Simulation summary

Calculations on In2BrI (space group Cm, #8) (-1% equibiaxial strain in (001)) with DFT (LDA) yield an energy relative to the unstrained cell of 0.774 meV/atom and a mean in-plane stress, positive in tension of -0.385 GPa.
With r²SCAN+D3(BJ), we obtain for Hf2ZrS6 (space group P-3m1, #164) (uniaxial ε_[1-100] = +1.5%, ε⊥ = 0) an energy relative to the unstrained cell of 2.306 meV/atom and a uniaxial stress, positive in tension of 2.169 GPa.
Calculations on SnSi4C5 (space group P3m1, #156) (+1.5% equibiaxial strain in (11-20)) with GFN1-xTB (tight binding) yield an energy relative to the unstrained cell of 7.028 meV/atom and a mean in-plane stress, positive in tension of 6.324 GPa.
Calculations on a sheet of GeSb2STe3 (+3% uniaxial strain in its plane, at right angles to a shortest lattice vector) with PET-OMat-S (machine-learned potential) yield an energy relative to the unstrained cell of 2.201 meV/atom and a uniaxial stress, positive in tension of 1.054 N/m.
Calculations on Ta6SnGe (space group Pm-3, #200) (+0.5% equibiaxial strain in (001)) with PET-OMat-S (machine-learned potential) yield an energy relative to the unstrained cell of 0.629 meV/atom and a mean in-plane stress, positive in tension of 1.092 GPa.
With PET-MAD-S 1.6 (machine-learned potential), we obtain for a 2D sheet of Mo2S3Se (strained +1% along both in-plane axes) an energy relative to the unstrained cell of 2.872 meV/atom and a mean in-plane stress, positive in tension of 1.496 N/m.
Calculations on LaH2F (space group P6/mmm, #191) (uniaxial strain ∥ [11-20]: -2%) with DFT (r2SCAN) yield an energy relative to the unstrained cell of 2.268 meV/atom and a uniaxial stress, positive in tension of -2.081 GPa.
Calculations on NiMn (space group R-3m, #166) (-1.5% equibiaxial strain in (0001)) with MEAM (force field) yield an energy relative to the unstrained cell of 5.184 meV/atom and a mean in-plane stress, positive in tension of -4.917 GPa.
With PET-OMat-S (machine-learned potential), we obtain for Na2TaNbO6 (space group P4/mmm) (-4.5% biaxial strain in the (001) plane, other dimensions held) an energy relative to the unstrained cell of 90.87 meV/atom and a mean in-plane stress, positive in tension of -28.78 GPa.
With SevenNet-0 (machine-learned potential), we obtain for Mo2Ru3 (space group R-3m, #166) (+2% biaxial strain in (10-10), no Poisson relaxation) an energy relative to the unstrained cell of 20.65 meV/atom and a mean in-plane stress, positive in tension of 10.58 GPa.
Calculations on HfTi4C2N3 (space group R3m, #160) (-1% equibiaxial strain in (0001)) with GFN1-xTB (tight binding) yield an energy relative to the unstrained cell of 2.358 meV/atom and a mean in-plane stress, positive in tension of -4.626 GPa.
With PET-OMAD-S (machine-learned potential), we obtain for LaPd2Sb2 (space group P4/nmm, #129) (+3.38% shear, axes [110] and [001]) (remark: doubtful: the cells may differ in a second way, such as a distortion that only some of them made, so their differences needn't come from the stated change) an energy relative to the unstrained cell of 0.142 meV/atom and a shear stress of 0.655 GPa.
With PET-MAD-S 1.6+D3(BJ) (machine-learned potential), we obtain for ZrGe2SiO8 (space group Cmmm) (+1.6% biaxial strain in the (001) plane) an energy relative to the unstrained cell of 5.934 meV/atom and a mean in-plane stress, positive in tension of 5.884 GPa.
With DFT (LDA), we obtain for ScGa2PO7 (space group Cm, #8) (uniaxial strain ∥ [010]: -1.5%) an energy relative to the unstrained cell of 1.013 meV/atom and a uniaxial stress, positive in tension of -1.599 GPa.
With PBE+D3(BJ), we obtain for hafnium(IV) chloride (HfCl4) (space group P2/c, #13) (+2.25% shear, axes [010] and [001]) an energy relative to the unstrained cell of 0.432 meV/atom and a shear stress of 0.258 GPa.
Calculations on GaAlP2 (space group P-4m2) (+1.5% biaxial strain in the (001) plane) with PBE+D4 yield an energy relative to the unstrained cell of 4.095 meV/atom and a mean in-plane stress, positive in tension of 1.895 GPa.